Simulation summary

At the evGW0@PBEsol level, C2H4N4 [P21/c, No. 14] (at 0.5 GPa) shows a theoretical minimum vertical band gap of 7.820 eV.
According to HSE, CdZnTiSe4 [I-4, No. 82] has a theoretical minimum vertical band gap of 2.510 eV and a reciprocal of the direction-averaged inverse hole effective mass of 1.804 m₀.
At the B3LYP level, C2H4S2 [Pna21, No. 33] (+1.5% shear strain between [010] and [100]) (remark: doubtful: the cell may not be fully relaxed) shows a theoretical minimum vertical band gap of 3.678 eV.
According to LDA, La2TiN2Se2 [I4/mmm, No. 139] has a theoretical minimum vertical band gap of 0.167 eV.
At the mBJ level, CaPdO3 [P63/mmc] (at 12 GPa) shows a theoretical minimum vertical band gap of 2.873 eV.
According to HSE, In2Ga5P6Sb [R3m] (+0.75% biaxial strain in the (0001) plane) has a theoretical minimum vertical band gap of 0.739 eV, an E_strain of 1.202 meV per atom and a half-trace of the in-plane stress tensor (compression negative) of 1.183 GPa.
At the HSE12s level, Hf2Zr2Se7Te [Cm] shows a theoretical minimum vertical band gap of 0.380 eV.
At the DD-r2SCANH level, LuTaO4 [Cmc21, No. 36] shows a theoretical minimum vertical band gap of 6.023 eV.